First-principles data

| Compound | Symmetry | Case | Theory | Result |
|---|---|---|---|---|
| MnIrCoGe | F-43m | at 3 GPa | WC | mean density of states in a window of roughly ±0.2 eV centred on E_F 0.271 states/eV per atom; average v_F 5.642 10⁵ m/s; spin polarization near the Fermi level 97.91 %; largest local magnetic moment (spin contribution) 3.246 Bohr magnetons |
| orthorhombic Cd2CaSr | No. 38 | cell parameters taken from SrCaAg2 | r2SCAN meta-GGA | mean density of states in a window of roughly ±0.2 eV centred on E_F 0.804 states/eV per atom; average v_F 4.453 10⁵ m/s; direction-averaged ω_p 4.442 eV; orientation-averaged ρλ product 14.03 10⁻¹⁶ Ω m² |